crystal	symmetry	system	theory	remark	result
thermal ALD of Al3Ti on Al-terminated Al3Ti(110) from Ti(C6H6)2, then Al(CH3CH(CH2)CH3)3	-	doses: 10 Pa for 2 s then 100 Pa for 10 s, with 5 s purges	a mean-field microkinetic model on optB88-vdW//rev-vdW-DF2 (worse than guessing on published processes)	this model missed its lab check; the model has no sink for the precursor's carbon, so any that stays limits growth; no growth of Al3Ti, with solid Al4C3 favoured; that may be false, as this functional puts deposition too far uphill; the co-reactant alone keeps depositing its own metal; not yet steady; the lack of growth may be false, as a ligand can't leave in the model	net Al growth per cycle (100 °C) 0.096 atoms/nm²; net Ti growth per cycle (100 °C) 0.00 atoms/nm²
non-crystalline In-Ga oxide of metal composition In:Ga = 2:1	-	O atom (bonded to 5 In at 2.23 to 2.39 Å), defect-free, quenched sample 2	HSE06 on r²SCAN geometries	such values missed their lab check; a learned potential made the glass	quadrupole coupling C_Q of ¹⁷O -2.41 MHz
bare monoclinic HfO2(-111)	-	one impact of a neutral 25 eV Ar atom, incident along the normal, on a line that passes 0.83 Å from O 1.0 Å below the top and 1.46 Å from Hf 1.5 Å below the top, slab at 0 K	r²SCAN molecular dynamics	one trajectory, not a mean	greatest depth of the Ar (below the host's highest atom, negative above it) 0.43 Å; closest approach of the projectile to any Hf atom 1.80 Å; closest approach of the projectile to any O atom 1.73 Å; greatest recoil energy of any of the slab's O atoms 7.48 eV; greatest recoil energy of any of the slab's Hf atoms 4.13 eV
monoclinic ZrO₂	P2₁/c	fluorine at an interstitial site (Fᵢ), net spin 1 μB at charge 0 and 0 μB at charge -1, in a metastable form at charge 0	HSE06 hybrid DFT	-	mass-weighted displacement ΔQ between the charge states (0/-1) 2.79 amu^½ Å; largest displacement of an atom between the charge states (0/-1) 0.26 Å
bare Mo(110) slab	-	C atom (bonded to H, N and C, and to Mo of the surface; one of 2 alike) of intact adsorbed imidazole, coverage 0.89 per nm²	r²SCAN ΔSCF on r²SCAN+rVV10 geometries	not checked against measurements	core-level C 1s binding-energy shift (relative to C bonded to H, C and N in gaseous imidazole, 1.37 and 1.37 Å from its heavy neighbours, after adding the adsorbate-free surface's work function) -1.54 eV; initial-state part of the C 1s shift (relative to C bonded to H, C and N in gaseous imidazole, 1.37 and 1.37 Å from its heavy neighbours, after adding the adsorbate-free surface's work function) 1.86 eV; final-state (screening) part of the C 1s shift (relative to C bonded to H, C and N in gaseous imidazole, 1.37 and 1.37 Å from its heavy neighbours, after adding the adsorbate-free surface's work function) -3.40 eV
electron-impact dissociative attachment of SbHF₂ gas forming SbHF and F⁻	-	-	PBE0-D3(BJ)//ωB97X-D3(BJ)	not checked against measurements	thermochemical threshold energy at 0 K 1.28 eV
bare W(110)	-	one impact of a neutral 35 eV Ar atom, incident along the normal, aimed at a point 0.1 Å from the highest W atom, on a line that passes 0.10 Å from W at the top and 1.48 Å from W 2.1 Å below the top, slab at 0 K, at the moment of the greatest force on the projectile	r²SCAN molecular dynamics	one trajectory, not a mean	force on the projectile 109.3 eV/Å; distance from the projectile to the nearest W atom 1.43 Å; depth of the projectile (below the host's highest atom, negative above it) -1.36 Å; kinetic energy of the projectile 0.30 eV
[MoO₂(C₂H₄NO₂)(C₂H₅NO₂)(OH)] in aqueous solution	-	distorted octahedral, singlet, ligand bound by 1 amine N and 2 carboxyl O, protonated at amine N; ligand, in any protonation state: glycinate	ωB97M-V/SMD//B3LYP-D4 with no outer waters	-	HOMO energy -10.296 eV; LUMO energy (may be a diffuse state) 0.060 eV; continuum solvation energy -308.0 kJ/mol; dipole moment 28.54 D